compound  case  theory  remark  core-level O 1s binding energy (from the vacuum level of the adsorbate-free surface, calibrated to one measured line) [eV]  core-level O 1s binding-energy shift (relative to the substrate's own line) [eV]
hydroxylated α-cristobalite SiO2(101) (single silanols, 4.9 OH/nm²)  surface O atom (bonded to H and Si, and to Hf of the adsorbate; 0.1 Å above the adsorbate-free surface's top heavy atom) beside the adsorbed product of the step B-O-H* + HfCl4 → B-O-HfCl3* + HCl (earlier: BCl3 binds at O-H and loses Cl as HCl, then H2O replaces the grafted group's Cl with OH, releasing HCl (twice)), coverage 0.61 per nm²  HSE06 ΔSCF on r2SCAN+rVV10 geometries  its lab check passed, but had no case like this; the product may have lower forms  539.13  1.17